First-principles data

With DFT-HSE06, we obtain for the Mn-Co-Al compound MnCoAl (P4/nmm) (remark: doubtful: the cell isn't fully relaxed) a density of states within about 0.4 eV of the Fermi level of 0.332 states/eV per atom, a spin polarisation near the Fermi level of -21.85 % and a largest spin moment on one atom of 3.621 μB.
Calculations on the Ta-Nb-Ag compound TaNb2Ag6 (R-3m) with SOGGA yield a density of states within about 0.4 eV of the Fermi level of 0.368 states/eV per atom and an energy of mixing from NbAg2 and TaAg2 in the P6/mmm structure of -0.493 meV/atom.
Calculations on Hf5ZrC3N3 (Amm2) with SCAN yield a density of states within about 0.4 eV of the Fermi level of 0.210 states/eV per atom.
Calculations on gallium boride (GaB2) (P6/mmm) with DFT (LDA) yield a density of states within about 0.4 eV of the Fermi level of 0.175 states/eV per atom.
Calculations on Si substituting for Ga in Co2Ga2Sn (P-3m1) (16.7% Si) with DFT-r2SCAN yield a density of states within about 0.4 eV of the Fermi level of 0.618 states/eV per atom.
With rev-vdW-DF2, we obtain for Pb substituting for As in Ba2Pt6GeAs (R-3m) (1 in 4) a density of states within about 0.4 eV of the Fermi level of 0.403 states/eV per atom.
With DFT (LDA), we obtain for Ti8CN4 (R-3m) a density of states within about 0.4 eV of the Fermi level of 0.554 states/eV per atom.
Calculations on Fe incorporated on the Rh sublattice in Zr-Rh-Pt compound Zr5Rh2Pt (Fmmm) (1 in 8) with SOGGA11 yield a density of states within about 0.4 eV of the Fermi level of 1.067 states/eV per atom.
With DFT-PBEsol, we obtain for zirconium germanide (Zr5Ge4) (P63/mcm) a density of states within about 0.4 eV of the Fermi level of 0.522 states/eV per atom.
Calculations on Bi incorporated on the As sublattice in Zr3Ti3SiAs2 (P31m) (1 in 6) with r²SCAN+D3(BJ) yield a density of states within about 0.4 eV of the Fermi level of 0.528 states/eV per atom.
Calculations on Ta2Ir3Al3 (P-4m2) with DFT-PBEsol yield a density of states within about 0.4 eV of the Fermi level of 0.643 states/eV per atom.
With MVS, we obtain for neutral interstitial H in calcium yttrium palladium germanide (CaYPd5Ge2) (P4/mmm) (36-atom cell) a density of states within about 0.4 eV of the Fermi level of 0.429 states/eV per atom.